formula  system  theory  remark  reactive adsorption energy relative to the gas-phase molecule (negative = exothermic) [eV]
GaMe3 adsorbed on Si(100)-(2×1), with one H on each dimer atom  coverage 0.85 per nm², reacted: split into GaC2H6 (on Si) and CH3 (on Si), 1 Ga-C bond opened  RPBE-D3//r2SCAN+rVV10  not checked against measurements; other products may be lower  -0.57
HNEtMe adsorbed on α-quartz SiO2(0001) with 9.7 geminal silanols per nm²  coverage 0.70 per nm², reacted: C3H10N (with H from the surface, unbound)  ωB97M-V//r2SCAN+rVV10  the same calculation in r2SCAN+rVV10 missed its lab check; other products may be lower  -0.76
SiBr4 adsorbed on amorphous HfO2 with 6.7 OH per nm²  coverage 0.84 per nm², reacted: split into SiBr3 (on O) and Br (on Hf), 1 Br-Si bond opened  r2SCAN+rVV10  not checked against measurements; one small patch, and a learned potential made the glass; other products may be lower  -2.41